Calculations on CaAg2ZrO4 (calcium silver zirconium oxide) in P2/c with r2SCAN meta-GGA yield a formation energy from the elements of -2.30 eV/atom.

Calculations on ordered Ga0.25Al0.75N in P63mc with r2SCAN meta-GGA yield a formation energy from the elements of -1.38 eV/atom.